Compound; Case; Method; Remark; Highest occupied energy level of the slab relative to vacuum after the reaction step and removal of any gaseous product [eV]; Bottom of the slab's unoccupied states relative to vacuum at the end of the step, with any evolved gas removed [eV]
H-Si(100) surface (2×1, 1 H on each dimer atom); "etch step (*Si)2(*SiH)CH + F2(g) → (*Si)2CHF + *SiHF (F2 breaking the C-Si dimer bond; C in place of the reacting Si atom), in-plane cell area of 1.18 nm²"; r²SCAN+rVV10; "its k-points omit Γ, so the gap may be too wide; the product probably lies well above its usual form"; -5.38; -3.67